First-principles data

## V_O–S complex near the a-HfO<sub>2</sub>/a-In<sub>2</sub>O<sub>3</sub> interface, 5.4 Å from interface 1 on the amorphous HfO<sub>2</sub> side
HSE06 results
remark: one site in one model; a metastable level; includes a wider rearrangement of the stack; an unsure charge correction; this method missed its lab check
E<sub>t</sub> − E<sub>v</sub> (+3/+2), a-In<sub>2</sub>O<sub>3</sub>: 1.26 eV